DFT results

## 4H-silicon carbide, Hg(Si) center, 4H polytype, charge +1, spin 3/2, on the hexagonal site of Si, about C3v symmetry, nucleus: C with 4 Si at 1.88 to 1.89 Å, 2.87 Å from the atom with the most spin, mean of 6 alike
r2SCAN on HSE06 geometries results
remark: in a test radical the isotropic part was over 25% off the all-electron value
isotropic ¹³C hyperfine coupling constant: 5.22 MHz
axial component b of the carbon-13 hyperfine tensor (A∥ = a + 2b): 2.21 MHz

## C in Fd-3m, Sc on C's site, charge 0, spin 1/2, about Cs symmetry, nucleus: C with 4 C at 1.52 to 1.54 Å, 3.63 Å from the atom with the most spin, mean of 2 alike
HSE results
isotropic ¹³C hyperfine coupling constant: 7.15 MHz
axial component b of the carbon-13 hyperfine tensor (A∥ = a + 2b): 1.19 MHz
integrated spin magnetization in the atom's Voronoi volume: 0.008 electrons
site-projected net spin of s character (PAW sphere): 0.001 electrons
integrated p spin density inside the atomic PAW sphere: 0.005 electrons

## m-hafnium oxide, C(O)–Sn(Hf) complex, charge -1, spin 1/2, on the O site with 4 Hf at a mean 2.20 Å, about C1 symmetry, nucleus: C with 1 Sn at 2.06 Å and 3 Hf at 2.24 to 2.31 Å, part of the defect and with the most spin
HSE results
remark: this charge is never the stable one
isotropic ¹³C hyperfine coupling constant: 35.9 MHz
axial component b of the carbon-13 hyperfine tensor (A∥ = a + 2b): 61.7 MHz
integrated spin magnetization in the atom's Voronoi volume: 0.730 electrons
site-projected net spin of s character (PAW sphere): 0.017 electrons
integrated p spin density inside the atomic PAW sphere: 0.354 electrons